{"formula": "Ag2Cu2TiS4", "sg": "I-42m", "xc": "DFT-r2SCAN", "rms displacement of Ag along c at 298 K [Å]": 0.110, "rms vibrational amplitude of silver in a direction perpendicular to c at 298 K [Å]": 0.187, "rms displacement of Cu along c at 298 K [Å]": 0.154, "rms vibrational amplitude of copper in a direction perpendicular to c at 298 K [Å]": 0.116, "rms displacement of Ti along c at 298 K [Å]": 0.091, "rms vibrational amplitude of titanium in a direction perpendicular to c at 298 K [Å]": 0.081}
{"formula": "Sr3YCoO6", "sg": "R-3c", "xc": "r²SCAN+U", "rms displacement of Sr along c at 298 K [Å]": 0.071, "rms vibrational amplitude of strontium in a direction perpendicular to c at 298 K [Å]": 0.072, "rms displacement of Y along c at 298 K [Å]": 0.055, "rms vibrational amplitude of yttrium in a direction perpendicular to c at 298 K [Å]": 0.064, "rms displacement of Co along c at 298 K [Å]": 0.053, "rms vibrational amplitude of cobalt in a direction perpendicular to c at 298 K [Å]": 0.058}
{"formula": "Sm2SiO4Te", "sg": "Pbcm", "xc": "DFT-r2SCAN", "O rms displacement from equilibrium along a, ⟨u_a²⟩^(1/2), at 298 K [Å]": 0.077, "RMS atomic displacement (O, b axis, 298 K) [Å]": 0.080, "rms displacement of O along c at 298 K [Å]": 0.080, "Te rms displacement from equilibrium along a, ⟨u_a²⟩^(1/2), at 298 K [Å]": 0.073, "RMS atomic displacement (Te, b axis, 298 K) [Å]": 0.092, "rms displacement of Te along c at 298 K [Å]": 0.085}
{"formula": "Ba2Sn", "sg": "Pnma", "xc": "DFT-r2SCAN", "Ba rms displacement from equilibrium along a, ⟨u_a²⟩^(1/2), at 298 K [Å]": 0.155, "RMS atomic displacement (Ba, b axis, 298 K) [Å]": 0.152, "rms displacement of Ba along c at 298 K [Å]": 0.143, "Sn rms displacement from equilibrium along a, ⟨u_a²⟩^(1/2), at 298 K [Å]": 0.149, "RMS atomic displacement (Sn, b axis, 298 K) [Å]": 0.135, "rms displacement of Sn along c at 298 K [Å]": 0.135}
{"formula": "Ba2LaRuO6", "sg": "C2/m", "xc": "DFT-r2SCAN", "Ba rms displacement from equilibrium along a, ⟨u_a²⟩^(1/2), at 298 K [Å]": 0.098, "RMS atomic displacement (Ba, b axis, 298 K) [Å]": 0.103, "rms displacement of Ba along c at 298 K [Å]": 0.096, "La rms displacement from equilibrium along a, ⟨u_a²⟩^(1/2), at 298 K [Å]": 0.072, "RMS atomic displacement (La, b axis, 298 K) [Å]": 0.070, "rms displacement of La along c at 298 K [Å]": 0.068}
{"formula": "Mg2ZnSb2", "sg": "Ibam", "xc": "DFT-r2SCAN", "Sb rms displacement from equilibrium along a, ⟨u_a²⟩^(1/2), at 298 K [Å]": 0.124, "RMS atomic displacement (Sb, b axis, 298 K) [Å]": 0.122, "rms displacement of Sb along c at 298 K [Å]": 0.126}
{"formula": "Na5Hf2F13", "sg": "C2/m", "xc": "DFT-r2SCAN", "F rms displacement from equilibrium along a, ⟨u_a²⟩^(1/2), at 298 K [Å]": 0.129, "RMS atomic displacement (F, b axis, 298 K) [Å]": 0.134, "rms displacement of F along c at 298 K [Å]": 0.125}
{"formula": "Bi10Te3", "sg": "R-3m", "xc": "r²SCAN+rVV10", "rms displacement of Bi along c at 298 K [Å]": 0.137, "rms vibrational amplitude of bismuth in a direction perpendicular to c at 298 K [Å]": 0.120, "rms displacement of Te along c at 298 K [Å]": 0.115, "rms vibrational amplitude of tellurium in a direction perpendicular to c at 298 K [Å]": 0.105}
{"formula": "InSiP3", "sg": "Pnma", "xc": "DFT-r2SCAN", "P rms displacement from equilibrium along a, ⟨u_a²⟩^(1/2), at 298 K [Å]": 0.080, "RMS atomic displacement (P, b axis, 298 K) [Å]": 0.081, "rms displacement of P along c at 298 K [Å]": 0.086}
{"formula": "Cs4BiSbCl12", "sg": "I41/amd", "xc": "r²SCAN+rVV10", "rms displacement of Cl along c at 298 K [Å]": 0.168, "rms vibrational amplitude of chlorine in a direction perpendicular to c at 298 K [Å]": 0.176}
{"formula": "C6H10EuN3O11P2", "sg": "C2/c", "xc": "r²SCAN+rVV10", "N rms displacement from equilibrium along a, ⟨u_a²⟩^(1/2), at 298 K [Å]": 0.124, "RMS atomic displacement (N, b axis, 298 K) [Å]": 0.130, "rms displacement of N along c at 298 K [Å]": 0.135, "H rms displacement from equilibrium along a, ⟨u_a²⟩^(1/2), at 298 K [Å]": 0.199, "RMS atomic displacement (H, b axis, 298 K) [Å]": 0.240, "rms displacement of H along c at 298 K [Å]": 0.183}
{"formula": "KFe3(SO4)2(OH)6", "sg": "R-3m", "xc": "r²SCAN+U", "rms displacement of K along c at 298 K [Å]": 0.092, "rms vibrational amplitude of potassium in a direction perpendicular to c at 298 K [Å]": 0.139, "rms displacement of Fe along c at 298 K [Å]": 0.091, "rms vibrational amplitude of iron in a direction perpendicular to c at 298 K [Å]": 0.075, "rms displacement of H along c at 298 K [Å]": 0.179, "rms vibrational amplitude of hydrogen in a direction perpendicular to c at 298 K [Å]": 0.142}
{"formula": "Ba4ZrO6", "sg": "R-3c", "xc": "DFT-r2SCAN", "rms displacement of Ba along c at 298 K [Å]": 0.093, "rms vibrational amplitude of barium in a direction perpendicular to c at 298 K [Å]": 0.098, "rms displacement of Zr along c at 298 K [Å]": 0.067, "rms vibrational amplitude of zirconium in a direction perpendicular to c at 298 K [Å]": 0.074, "rms displacement of O along c at 298 K [Å]": 0.097, "rms vibrational amplitude of oxygen in a direction perpendicular to c at 298 K [Å]": 0.103}
{"formula": "CaZrGeO5", "sg": "P-1", "xc": "DFT-r2SCAN", "Ca rms displacement from equilibrium along a, ⟨u_a²⟩^(1/2), at 298 K [Å]": 0.088, "RMS atomic displacement (Ca, b axis, 298 K) [Å]": 0.080, "rms displacement of Ca along c at 298 K [Å]": 0.140, "Zr rms displacement from equilibrium along a, ⟨u_a²⟩^(1/2), at 298 K [Å]": 0.070, "RMS atomic displacement (Zr, b axis, 298 K) [Å]": 0.065, "rms displacement of Zr along c at 298 K [Å]": 0.065}
{"formula": "CaCd2", "sg": "Imma", "xc": "DFT-r2SCAN", "Ca rms displacement from equilibrium along a, ⟨u_a²⟩^(1/2), at 298 K [Å]": 0.127, "RMS atomic displacement (Ca, b axis, 298 K) [Å]": 0.117, "rms displacement of Ca along c at 298 K [Å]": 0.128, "Cd rms displacement from equilibrium along a, ⟨u_a²⟩^(1/2), at 298 K [Å]": 0.111, "RMS atomic displacement (Cd, b axis, 298 K) [Å]": 0.149, "rms displacement of Cd along c at 298 K [Å]": 0.117}
{"formula": "Ca4GeSe5", "sg": "I4", "xc": "r²SCAN+rVV10", "rms displacement of Ca along c at 298 K [Å]": 0.100, "rms vibrational amplitude of calcium in a direction perpendicular to c at 298 K [Å]": 0.099, "rms displacement of Ge along c at 298 K [Å]": 0.105, "rms vibrational amplitude of germanium in a direction perpendicular to c at 298 K [Å]": 0.150, "rms displacement of Se along c at 298 K [Å]": 0.095, "rms vibrational amplitude of selenium in a direction perpendicular to c at 298 K [Å]": 0.097}
{"formula": "Sr2YAg5S6", "sg": "C2/m", "xc": "DFT-r2SCAN", "Ag rms displacement from equilibrium along a, ⟨u_a²⟩^(1/2), at 298 K [Å]": 0.158, "RMS atomic displacement (Ag, b axis, 298 K) [Å]": 0.187, "rms displacement of Ag along c at 298 K [Å]": 0.128, "Sr rms displacement from equilibrium along a, ⟨u_a²⟩^(1/2), at 298 K [Å]": 0.107, "RMS atomic displacement (Sr, b axis, 298 K) [Å]": 0.101, "rms displacement of Sr along c at 298 K [Å]": 0.113}
{"formula": "ordered Hg0.25Zn0.75Se", "sg": "Pmn21", "xc": "r²SCAN+rVV10", "Hg rms displacement from equilibrium along a, ⟨u_a²⟩^(1/2), at 298 K [Å]": 0.151, "RMS atomic displacement (Hg, b axis, 298 K) [Å]": 0.156, "rms displacement of Hg along c at 298 K [Å]": 0.149, "Zn rms displacement from equilibrium along a, ⟨u_a²⟩^(1/2), at 298 K [Å]": 0.122, "RMS atomic displacement (Zn, b axis, 298 K) [Å]": 0.122, "rms displacement of Zn along c at 298 K [Å]": 0.121}
{"formula": "Zr2SeS3", "sg": "C2/m", "xc": "r²SCAN+rVV10", "Zr rms displacement from equilibrium along a, ⟨u_a²⟩^(1/2), at 298 K [Å]": 0.122, "RMS atomic displacement (Zr, b axis, 298 K) [Å]": 0.082, "rms displacement of Zr along c at 298 K [Å]": 0.088, "Se rms displacement from equilibrium along a, ⟨u_a²⟩^(1/2), at 298 K [Å]": 0.101, "RMS atomic displacement (Se, b axis, 298 K) [Å]": 0.090, "rms displacement of Se along c at 298 K [Å]": 0.097}
{"formula": "MgZr3N4", "sg": "I4/mmm", "xc": "DFT-r2SCAN", "rms displacement of Mg along c at 298 K [Å]": 0.066, "rms vibrational amplitude of magnesium in a direction perpendicular to c at 298 K [Å]": 0.068, "rms displacement of Zr along c at 298 K [Å]": 0.053, "rms vibrational amplitude of zirconium in a direction perpendicular to c at 298 K [Å]": 0.051, "rms displacement of N along c at 298 K [Å]": 0.061, "rms vibrational amplitude of nitrogen in a direction perpendicular to c at 298 K [Å]": 0.060}
{"formula": "NaZr2(PO4)3", "sg": "R-3c", "xc": "DFT-r2SCAN", "rms displacement of O along c at 298 K [Å]": 0.112, "rms vibrational amplitude of oxygen in a direction perpendicular to c at 298 K [Å]": 0.110}
{"formula": "Ba2Zr3O8", "sg": "C2/m", "xc": "DFT-r2SCAN", "Ba rms displacement from equilibrium along a, ⟨u_a²⟩^(1/2), at 298 K [Å]": 0.082, "RMS atomic displacement (Ba, b axis, 298 K) [Å]": 0.089, "rms displacement of Ba along c at 298 K [Å]": 0.093, "Zr rms displacement from equilibrium along a, ⟨u_a²⟩^(1/2), at 298 K [Å]": 0.081, "RMS atomic displacement (Zr, b axis, 298 K) [Å]": 0.073, "rms displacement of Zr along c at 298 K [Å]": 0.068}
{"formula": "tarbuttite (Zn2(PO4)(OH))", "xc": "DFT-r2SCAN", "Zn rms displacement from equilibrium along a, ⟨u_a²⟩^(1/2), at 298 K [Å]": 0.088, "RMS atomic displacement (Zn, b axis, 298 K) [Å]": 0.086, "rms displacement of Zn along c at 298 K [Å]": 0.105, "H rms displacement from equilibrium along a, ⟨u_a²⟩^(1/2), at 298 K [Å]": 0.170, "RMS atomic displacement (H, b axis, 298 K) [Å]": 0.169, "rms displacement of H along c at 298 K [Å]": 0.128}
{"formula": "PrRu2P2", "sg": "I4/mmm", "xc": "DFT-r2SCAN", "rms displacement of Pr along c at 298 K [Å]": 0.086, "rms vibrational amplitude of praseodymium in a direction perpendicular to c at 298 K [Å]": 0.089, "rms displacement of Ru along c at 298 K [Å]": 0.120, "rms vibrational amplitude of ruthenium in a direction perpendicular to c at 298 K [Å]": 0.054, "rms displacement of P along c at 298 K [Å]": 0.099, "rms vibrational amplitude of phosphorus in a direction perpendicular to c at 298 K [Å]": 0.078}